RuIrZn$_{2}$ in Fm-3m | r2SCAN meta-GGA | largest local moment: 0.88 Bohr magnetons | volume magnetization μ$_{0M}$: 0.28 T | magnitude of the spin polarisation P at the Fermi energy: 70 % | magnetic energy difference ΔE = E$_{other}$ − E$_{FM}$ (lowest-energy other order): 45 meV per magnetic atom
V7O8 in C2 | r²SCAN+U | largest local moment: 2.19 Bohr magnetons | volume magnetization μ$_{0M}$: 0.23 T | magnetic energy difference ΔE = E$_{other}$ − E$_{FM}$ (lowest-energy other order): -216 meV per magnetic atom
MnPd$_{2}$F$_{6}$ in P2$_{1}$/c | r²SCAN+U | largest local moment: 4.23 Bohr magnetons | volume magnetization μ$_{0M}$: 0.00 T | magnetic energy difference ΔE = E$_{other}$ − E$_{FM}$ (lowest-energy other order): -89 meV per magnetic atom
EuSiO$_{2}$(OH)$_{2}$ in C2 | r2SCAN meta-GGA (remark: the magnetic order is undecided) | largest local moment: 6.78 Bohr magnetons | volume magnetization μ$_{0M}$: 0.90 T | magnetic energy difference ΔE = E$_{other}$ − E$_{FM}$ (lowest-energy other order): 1 meV per magnetic atom
KNiAlF6 in C2/m | r²SCAN+rVV10 | largest local moment: 1.72 Bohr magnetons | volume magnetization μ$_{0M}$: 0.00 T | magnetic energy difference ΔE = E$_{other}$ − E$_{FM}$ (lowest-energy other order): -1 meV per magnetic atom
UBN in Cmcm | r2SCAN meta-GGA | largest local moment: 1.51 Bohr magnetons | volume magnetization μ$_{0M}$: 0.00 T | magnitude of the spin polarisation P at the Fermi energy: 0.0 % | magnetic energy difference ΔE = E$_{other}$ − E$_{FM}$ (lowest-energy other order): -46 meV per magnetic atom
NiWN2 in P63/mmc | r2SCAN meta-GGA | largest local moment: 1.37 Bohr magnetons | volume magnetization μ$_{0M}$: 0.00 T | magnetic energy difference ΔE = E$_{other}$ − E$_{FM}$ (lowest-energy other order): -93 meV per magnetic atom
Li$_{3}$IrO$_{4}$ in P-1 | r2SCAN meta-GGA (remark: the magnetic order is undecided) | largest local moment: 0.75 Bohr magnetons | volume magnetization μ$_{0M}$: 0.00 T | magnetic energy difference ΔE = E$_{other}$ − E$_{FM}$ (lowest-energy other order): -1 meV per magnetic atom